Simulation summary

O vacancy with added N near the amorphous SiO₂/amorphous InGaZnO₄ interface (model 2), a-InGaZnO₄ side of interface 2, d = 0.5 Å
functional: HISS
remark: one site in one model; a metastable level in HSE06; includes a wider rearrangement of the stack; the same calculation in HSE06 missed its lab check
ε(+2/+1) − E_VBM, a-InGaZnO₄: 2.19 eV

N on O's site near the interface of amorphous Al2O3 on amorphous InGaZnO4, 6.5 Å into the amorphous InGaZnO4 from interface 1
functional: HISS
remark: one site in one model; includes a wider rearrangement of the stack; the same calculation in HSE06 missed its lab check
ε(+4/+3) − E_VBM, a-InGaZnO₄: 1.13 eV
ε(+3/+2) − E_VBM, a-InGaZnO₄: 2.51 eV